Computed values

Compound, System, Method, A_iso(⁹Be) [MHz], Axial component b of the beryllium-9 hyperfine tensor (A∥ = A_iso + 2b) [MHz], C_Q(⁹Be) [MHz], Integrated spin magnetization in the atom's Voronoi volume [electrons]
AlN, "(Ca_Al + Be_Al) complex, charge -1, spin 1/2, about C1 symmetry, nucleus: Be with 4 N at 1.79 to 1.82 Å, part of the defect, 1.79 Å from the atom with the most spin", PBEsol on HSE06 geometries, 3.33, -0.68, 0.30, -0.002